monoclinic HfSSe [P21/m], two-dimensional structure, 1-layer
functional: r2SCAN+D3(BJ)
cleavage energy E_cl: 0.32 J/m²

MgCu2-type W2Zr
functional: DFT (PBE)
mean density of states in a window of roughly ±0.4 eV centred on E_F: 0.496 states/eV per atom